DFT results

Fe2WGa in Fm-3m by DFT (r2SCAN) → average net Bader charge per Fe atom -0.14 e, average net Bader charge per W atom 0.23 e, average net Bader charge per Ga atom 0.05 e
AgMgPuCl6 in P-31c by r²SCAN+U → formation energy -1.91 eV/atom